Computed values

F/NH-terminated β-Si₃N₄(0001) (6.0 F/nm², 6.0 NH/nm²), etch step H(g) → H (on the site's own Si), with the surface's N-Si parted (the first reaction of H• near the Si-N back bond (to *NH) of (*N)2(*NH)SiF), 1.50 nm² cell | r2SCAN+rVV10 | length of the new Si-H bond in the product 1.48 Å
Si(111), with one H on each top Si atom, etch step (*Si)SiBr3 + HBr(g) → *SiH + SiBr4(g) (HBr breaking the last Si-Si back bond; once the site has reacted with 2 HBr), 1.15 nm² cell | r2SCAN+rVV10 (remark: may include the relief of strain in an etched pit) | length of the new Si-H bond in the product 1.47 Å